Crystal; Symmetry; Case; Theory; Remark; Result
c-boron nitride; -; point defect Co(B), in its lowest form at each charge; r2SCAN; not checked against measurements; "trace of the relaxation volume tensor for q = +1, EF at the VBM 7.7 Å^3; V_rel (q = +1, EF = CBM) 8.3 Å^3; minimum dE_f/dε over defect orientations for biaxial tensile strain in the (001) plane, q = +1, EF at the VBM -345 meV/%; upper bound over defect orientations of the formation energy change per unit tensile biaxial strain in the (001) plane, charge +1, Fermi level at VBM -274 meV/%; lowest slope of formation energy vs. tensile strain among defect orientations, uniaxial stress along [110], charge +1, Fermi level at the valence band maximum -226 meV/%; maximum strain derivative of the defect formation energy over orientations, uniaxial tension along [110], charge state +1, Fermi level at the VBM -121 meV/%"
zinc-blende gallium(III) arsenide; F-43m, No. 216; Si hopping between interstitial positions, path: the lowest for long-range travel, charge +2; r2SCAN; -; barrier height for migration 1.01 eV
amorphous In-Ga-Zn oxide (In:Ga:Zn = 2:1:3); -; "O atom (bonded to 1 In, 1 Ga and 2 Zn; 3.53 Å from the defect) at an O vacancy (charge 0; the missing O was bonded to 1 In, 1 Ga and 2 Zn; nearest metals Zn at 1.7 Å, In at 1.7 Å, Ga at 2.0 Å, Zn at 2.4 Å and Zn at 3.5 Å)"; LAK on r2SCAN geometries; "such values missed their lab check; a learned potential made the glass; it may ionize in a larger cell; includes a lasting rearrangement of the glass"; ¹⁷O quadrupole coupling C_Q (eQV_zz/h) 3.24 MHz
hexagonal molybdenum disilicide; -; point defect Co(i); r2SCAN with HSE06 band edges; "a lower state may be missing; this method missed its lab check"; "highest stable charge state 0.00 e; lower limit of the stable charge states -1 e"
gas-phase reaction PCl2(NMe2) → PCl2 + NMe2; -; -; CCSD(T)//PBE0-D3(BJ); not checked against measurements; BDE_298 304.9 kJ mol⁻¹
ZrO2 in the antipolar Pbca structure with a cation-site Si doping level of 18.8%; -; stress-free, one quasi-random Zr26Si6O64 cell; HSE06 on r2SCAN+rVV10 geometries; "not checked against measurements; the monoclinic phase is strongly distorted; a more distorted form of the stress-free monoclinic phase is lower"; E − E_mono 156.1 meV per formula unit
bare Co(0001) surface; -; full inhibitor layer of aniline (bound by aniline → C6H6N* + ½ H2), 1.47 nm² cell, 2.0 molecules per nm²; rev-vdW-DF2//r2SCAN+rVV10; r2SCAN+rVV10 missed its lab check on layers' densities and losses; "average energy change of the reaction per molecule -1.19 eV; ΔE_rxn for re-adsorbing the most weakly bound molecule -0.99 eV"
a-SiO2 slab with 4.1 surface OH per nm²; -; "reaction O-H* + Ru(dmbd)(CO)3 → O-Ru(CO)3(dmbd·H)* (Ru(dmbd)(CO)3 = tricarbonyl(2,3-dimethylbutadiene)ruthenium) at a full inhibitor layer of acetic acid (bound by AcOH + OH* → C2H3O2* + H2O; 3.4 per nm²), less one molecule per cell,, 1.45 nm² cell"; r2SCAN+rVV10; "not checked against measurements; one patch of a glass that a learned potential made; the slab has a lower form"; "ETS relative to the separated reactants 0.71 eV; surface reaction barrier starting from the adsorbed state 1.44 eV; energy of the adsorbed products relative to the separated reactants -0.41 eV"
InGaZnO4 (amorphous, low density, 4.75 g/cm³); -; O atom (bonded to 1 In and 2 Ga at 1.87 to 2.29 Å), defect-free, quenched sample 7; r2SCAN with semicore states; "such values missed their lab check; a learned potential made the glass"; ¹⁷O quadrupole coupling C_Q (eQV_zz/h) 5.35 MHz
otherwise H-passivated Si(110) surface; -; reaction H2O(g) → OH* + H* (dissociative adsorption) at two bonded surface atoms (bare Si and bare Si), 1.25 nm² cell; transition-state theory on HSE06-D3(BJ)//r2SCAN+rVV10; r2SCAN+rVV10 missed its lab check on barriers; "log10 of the rate in s⁻¹ per unoccupied site for gas-phase reactant at 1 Torr crossing the barrier at 400 °C 4.4; log10 of the rate in s⁻¹ per unoccupied site for gas-phase reactant at 1 Torr crossing the barrier at 600 °C 3.8; log10 of the rate in s⁻¹ per unoccupied site for gas-phase reactant at 1 Torr crossing the barrier at 800 °C 3.6; log10 of the rate in s⁻¹ per unoccupied site for gas-phase reactant at 1 Torr crossing the barrier at 1000 °C 3.4; lg(k/s⁻¹), adsorbed state → TS, at 400 °C 9.2; lg(k/s⁻¹), adsorbed state → TS, at 600 °C 10.0"
gas-phase intermediate on the protolysis route from IrF6 + HI to IrF5I + HF; -; quartet, whose only reacting bonds are the old Ir-F and the new H-F; PBE0-D3(BJ)//ωB97X-D3(BJ); "not checked against measurements; strong spin-orbit coupling is left out"; H_rel (298 K, separated reactants as zero) -44.5 kJ mol⁻¹
gas-phase reaction SiMe2(OMe)2 → SiMe2(OMe) + OMe; -; -; a collision-limit estimate on PBE0-D3(BJ); not checked against measurements; "upper limit of log10 k∞ (k∞ in s⁻¹) at 200 °C -32.6; upper limit of log10 k∞ (k∞ in s⁻¹) at 300 °C -23.5; upper limit of log10 k∞ (k∞ in s⁻¹) at 400 °C -17.1"
wurtzite gallium(III) nitride; -; point defect N(Ga), charge +1, C3v symmetry, local vibrational mode: the 5th highest of 5, 2-fold degenerate, in a phonon gap; r2SCAN; -; "modal KE fraction (N neighbor, 1.48 Å from defect N) 0.20; modal KE fraction (N neighbor, 1.49 Å from defect N) 0.19; modal KE fraction (N neighbor, 1.51 Å from defect N) 0.18; proportion of the vibrational mode's kinetic energy localised on the nitrogen of the defect 0.17"
the aqueous cleavage of the Si-O bond of Si(OH)3-OPO(OH)2 (a cluster model of phosphosilicate glass) by OH⁻; -; 3 further explicit waters, etchant at 1 mol/L, associative path; r2SCAN-D4/SMD//B3LYP-D4; "this method missed its lab check; the change with temperature is unreliable"; decadic logarithm of the Eyring–Polanyi rate per bond in s⁻¹ at 80 °C with etchant at 1 mol dm⁻³ 5.9
aqueous oxidation of the Si-C bond of Si(OH)3-CH2SiH3 (a cluster model of SiC or SiCO) by H2O2; -; 3 further explicit waters, etchant at 1 mol/L, multistep oxidation; PBE0-D3(BJ)/SMD//B3LYP-D4; "this method missed its lab check; in ωB97M-V/SMD it lies below a neighboring minimum, so is no barrier from that side"; Gibbs free energy of the first transition state (Si-O bond formation and 2 H transfers) relative to the separated reactants at 25 °C 90.2 kJ mol⁻¹
zinc-blende aluminum arsenide; F-43m, No. 216; point defect Sn(As), charge -1, no free-carrier scattering, 1e20 defects/cm³; r2SCAN + T-matrix and Boltzmann transport; "this method missed its lab check on dopants that give free carriers; the defect's scattering is probably a little low"; "κ_lat(200 K) 61.9 W m-1 K-1; κ_lat(400 K) 34.7 W m-1 K-1; κ_lat(600 K) 24.5 W m-1 K-1"